Compound, System, Theory, Remark, Result
reaction TaBr* → Ta* + Br* on Al-terminated Al3Ta(110) precovered with 17.9 Ta per nm², cell cross-section 1.4 nm^2, r²SCAN+rVV10//rev-vdW-DF2, this method puts whole depositions too far uphill, ΔE_rxn (species adsorbed separately) -0.22 eV
AlBrI–Br bond-breaking step AlBr2I* → AlBrI* + Br* on Al-terminated D023-ZrAl3(110), -, rev-vdW-DF2, this method puts whole depositions too far uphill, ΔE_rxn (species adsorbed separately) -0.12 eV
bond scission of adsorbed CH3F that gives CH3* and F* on platinum (111), -, RPBE//rev-vdW-DF2, not checked against measurements, ΔE_rxn (species adsorbed separately) 0.30 eV
the reaction cyclo[C(CHO)CHCHCHCH]* → cyclo[C(CO)CHCHCHCH]* + H* on Rh(100), -, r²SCAN+rVV10//rev-vdW-DF2, not checked against measurements, ΔE_rxn (species adsorbed separately) 0.08 eV
the reaction Si2Cl6* → 2 SiCl3* on Co/Si-terminated CoSi2(110), -, RPBE//rev-vdW-DF2, not checked against measurements, ΔE_rxn (species adsorbed separately) -1.22 eV
otherwise clean 2×4-reconstructed GaP(001) with mixed (heteronuclear) dimers, "reaction AsH3(g) + Cl* → AsH2* + HCl(g) (exchange with a surface group; the molecule's H atom bonds to the surface group's Cl atom, and the rest of the molecule stays on the surface) at a surface Ga atom, with H bonded to a neighboring P, cell area 2.36 nm²", rev-vdW-DF2//r²SCAN+rVV10, not checked against measurements, reaction energy with reactants and products at infinite separation 0.53 eV; reaction energy from isolated reactants to adsorbed products (before desorption) 0.23 eV; desorption energy of the gas-phase product 0.30 eV
step SiCH3* + H* → CH4* + Si* on the (110) facet of W, -, RPBE//rev-vdW-DF2, not checked against measurements, ΔE_rxn (species adsorbed separately) 0.78 eV
reaction NiO(tmeda)* → NiO* + tmeda* on Ni(111), tmeda: tetramethylethylenediamine, rev-vdW-DF2, this method puts whole depositions too far uphill, ΔE_rxn (species adsorbed separately) 1.16 eV
otherwise H-covered 3C-SiC(001)-2×1, "reaction N2(g) → N2* (addition to dangling bonds; one N atom bonds to each site) at the two atoms of one dimer (bare Si and bare Si), 1.52 nm² cell", rev-vdW-DF2//r²SCAN+rVV10, not checked against measurements, E(product) − E(separated reactants) 0.47 eV
Al(C2H5)Cl(a) → Al(C2H5)(a) + Cl(a) on the Al-terminated (100) face of NiAl, -, rev-vdW-DF2, this method puts whole depositions too far uphill, ΔE_rxn (species adsorbed separately) -0.54 eV
the reaction Hf(cyclo[CCHCHCHCH])Cp(NH)Cl* → Hf(cyclo[CCHCHCHCH])(NH)Cl* + (Cp)* on Hf/N-terminated HfN(100), -, RPBE//rev-vdW-DF2, this method puts whole depositions too far uphill, ΔE_rxn (species adsorbed separately) -0.17 eV
reaction TiBr* → Ti* + Br* on Si/Ti-terminated C54-TiSi2(131) (axes a < b < c), -, RPBE//rev-vdW-DF2, this method puts whole depositions too far uphill, ΔE_rxn (species adsorbed separately) 0.63 eV
"HCHO* → CH2* + O* step on the (001) face of Al/Cu-terminated η2-CuAl, indexed with b < c < a", -, optB88-vdW//rev-vdW-DF2, not checked against measurements, ΔE_rxn (species adsorbed separately) -0.91 eV
amorphous Ta2O5 with 4.7×10¹⁴ OH/cm², "reaction O-H* + O-AlMeCl* → (O)2AlCl* + CH4 (later ligand exchange; following O-H* + AlMe2Cl → O-AlMeCl* + CH4; the grafted Al is bonded to one O and two OH of the surface), periodic surface cell, 1.27 nm²", r²SCAN+rVV10, not checked against measurements; one patch of a glass that a learned potential made, "reaction energy with products at infinite separation -0.24 eV; reaction energy to the separated products at the best site found -0.49 eV; ΔE_rxn (adsorbed products, before desorption) -0.45 eV; desorption energy of the gaseous product 0.21 eV"
GeS2 glass, "reaction S-S + H2O → S-OH + H-S of one molecule with one S-S bond, typical homopolar bond of 2.02 Å, target S with 1 S and 1 Ge neighbours, departing S with 1 S and 1 Ge neighbours, making 105° with the bond", r²SCAN on r²SCAN+rVV10 geometries, the same calculation in r2SCAN+rVV10 missed its lab check on reaction energies; a learned potential made the glass, "net reaction energy E_rxn (reference: molecule in vacuum and empty glass matrix, negative values favorable) 0.83 eV"
"Si(100)-(2×1), with one Cl on each dimer atom", "etch step (*Ge)SiCl3 + *Si-Cl → *Ge-*Si + SiCl4(g), where the two that stay were already bonded before the step (SiCl4 leaving, with a neighbour's Cl; once the site has reacted with 2 Cl2; Ge in place of two of the site's Si neighbours), 1.18 nm² cell", RPBE//r²SCAN+rVV10, not checked against measurements; includes the strain of a crowded layer; the atom is taken from another neighbour than the equation's, "reaction energy to the separated products, at the best site found -3.87 eV"